{"compound": "reaction Cu(Me-amd)* → Cu(CH3NC(CH3)NCH2)* + H* on Al-terminated θ-CuAl2(001) precovered with 2.2 Me-amd per nm²", "system": "1.83 nm² cell, Me-amd: N,N'-dimethylacetamidinate", "method": "harmonic transition-state theory on optB88-vdW//rev-vdW-DF2", "remark": "the same calculation in rev-vdW-DF2 missed its lab check on clean surfaces' barriers; the layer has a lower arrangement that the search missed; the surface itself rearranges; the layer rearranges into a higher form than its reference, and a lower one may exist; any barrier to entering the layer is left out; may be too fast, as any rise to the separated fragments isn't counted", "log10 of the reactive uptake coefficient at 300 °C, excluding site blocking by the layer": 0.0}
{"compound": "the reaction Ru(dmbd)(CO)3* → Ru(dmbd)(CO)2* + CO* on Ru(0001) precovered with 3.8 CO per nm²", "system": "1.59 nm² cell, dmbd: 2,3-dimethylbutadiene", "method": "harmonic transition-state theory on optB88-vdW//rev-vdW-DF2", "remark": "the same calculation in rev-vdW-DF2 missed its lab check on clean surfaces' barriers; may be too fast, as any rise to the separated fragments isn't counted", "log10 of the reactive uptake coefficient at 300 °C, excluding site blocking by the layer": 0.0}
{"compound": "CH3CH(CH3)OH* dissociation to CH3C(CH3)OH* and H* on the Ir(111) surface at a Cp precoverage of 1.9 nm⁻²", "system": "1.61 nm² cell", "method": "harmonic transition-state theory on RPBE//rev-vdW-DF2", "remark": "the layer has a lower arrangement that the search missed; any barrier to entering the layer is left out; may be too fast, as any rise to the separated fragments isn't counted", "log10 of the reactive uptake coefficient at 300 °C, excluding site blocking by the layer": -15.2}
{"compound": "CoCl2* → CoCl* + Cl* on CoSi2(111), Si-terminated, 5.4 CH3 nm⁻² precoverage", "system": "1.12 nm² cell", "method": "harmonic transition-state theory on r2SCAN+rVV10//rev-vdW-DF2", "remark": "the same calculation in rev-vdW-DF2 missed its lab check on clean surfaces' barriers; the saddle has no imaginary mode on a rigid slab; the surface itself rearranges", "log10 of the reactive uptake coefficient at 300 °C, excluding site blocking by the layer": 0.0}
{"compound": "the reaction RuCl2(CO)3* → RuCl2(CO)2* + CO* on Al-terminated RuAl(100) precovered with 3.7 C2H5 per nm²", "system": "1.07 nm² cell", "method": "harmonic transition-state theory on r2SCAN+rVV10//rev-vdW-DF2", "remark": "the same calculation in rev-vdW-DF2 missed its lab check on clean surfaces' barriers; may be too fast, as any rise to the separated fragments isn't counted", "log10 of the reactive uptake coefficient at 300 °C, excluding site blocking by the layer": 0.0}
{"compound": "the reaction Rh(EtCp)(cod)* → Rh(cyclo[CH2CH2CHCHCH2CHCHCH])(EtCp)* + H* on Rh(211) precovered with 7.9 NH per nm²", "system": "1.78 nm² cell, cod: 1,5-cyclooctadiene", "method": "harmonic transition-state theory on r2SCAN+rVV10//rev-vdW-DF2", "remark": "the same calculation in rev-vdW-DF2 missed its lab check on clean surfaces' barriers; any barrier to entering the layer is left out; the slab's lower magnetic state isn't used; may be too fast, as any rise to the separated fragments isn't counted", "log10 of the reactive uptake coefficient at 300 °C, excluding site blocking by the layer": -2.1}
{"compound": "the reaction Ni(acac)2* → Ni(CH3C(O)CHC(CH2)O)(acac)* + H* on Ni/Si-terminated NiSi(111) precovered with 2.6 N(CH3)2 per nm²", "system": "1.54 nm² cell, acac: acetylacetonate", "method": "harmonic transition-state theory on RPBE//rev-vdW-DF2", "remark": "a lower path, on which other bonds change too, may exist; only an estimate, as no saddle converged; may be too fast, as any rise to the separated fragments isn't counted", "log10 of the reactive uptake coefficient at 300 °C, excluding site blocking by the layer": -41.2}
{"compound": "SiH2Cl2* → SiH2Cl* + Cl* on Si-terminated NiSi2(111) with 15.6 Si/nm² preadsorbed", "system": "1.15 nm² cell", "method": "harmonic transition-state theory on RPBE//rev-vdW-DF2", "base-10 logarithm of the reactive sticking coefficient at 300 °C": -13.0}
{"compound": "Cl transfer to the surface (Ta(CH3)3Cl2* → Ta(CH3)3Cl* + Cl*) on the Al-terminated Al3Ta(110) slab with a preadsorbed H layer of 17.2 atoms nm⁻²", "system": "1.4 nm² cell", "method": "harmonic transition-state theory on r2SCAN+rVV10//rev-vdW-DF2", "remark": "the same calculation in rev-vdW-DF2 missed its lab check on clean surfaces' barriers; the barrier may be too high, as the path starts above the reactants' lowest state; the surface itself rearranges; the layer rearranges into a higher form than its reference, and a lower one may exist; the search may have missed a lower arrangement of the layer; may include a further rebuilding of the surface; any barrier to entering the layer is left out; may be too fast, as any rise to the separated fragments isn't counted", "log10 of the reactive uptake coefficient at 300 °C, excluding site blocking by the layer": -6.8}
{"compound": "Al(C2H5)3* → Al(C2H5)2* + C2H5* step on a mixed Al/Rh-terminated RhAl(110) slab carrying 5.9 co-adsorbed Cl per nm²", "system": "1.01 nm² cell", "method": "harmonic transition-state theory on rev-vdW-DF2", "remark": "this method missed its lab check on clean surfaces' barriers; the saddle has no imaginary mode on a rigid slab; the layer rearranges into a higher form than its reference, and a lower one may exist; any barrier to entering the layer is left out; may be too fast, as any rise to the separated fragments isn't counted", "log10 of the reactive uptake coefficient at 300 °C, excluding site blocking by the layer": -1.7}
{"compound": "the reaction Sc(Me-amd)Cp2* → Sc(Me-amd)(Cp)* + (Cp)* on Al/Sc-terminated Al3Sc(111) precovered with 3.4 C2H5 per nm²", "system": "2.03 nm² cell, Me-amd: N,N'-dimethylacetamidinate", "method": "harmonic transition-state theory on optB88-vdW//rev-vdW-DF2", "remark": "the same calculation in rev-vdW-DF2 missed its lab check on clean surfaces' barriers; any barrier to entering the layer is left out; may be too fast, as any rise to the separated fragments isn't counted", "log10 of the reactive uptake coefficient at 300 °C, excluding site blocking by the layer": -8.6}
{"compound": "reaction Rh(CH2CHCH2)(CO)2* → Rh(CO)2* + CH2CHCH2* on Si-terminated MnP-type RhSi(011) (axes b < a < c) precovered with 3.8 CH2CHCH2 per nm²", "system": "1.58 nm² cell", "method": "harmonic transition-state theory on rev-vdW-DF2", "remark": "this method missed its lab check on clean surfaces' barriers; the layer has a lower arrangement that the search missed; the saddle has no imaginary mode on a rigid slab; the surface itself rearranges; any barrier to entering the layer is left out; may be too fast, as any rise to the separated fragments isn't counted", "log10 of the reactive uptake coefficient at 300 °C, excluding site blocking by the layer": 0.0}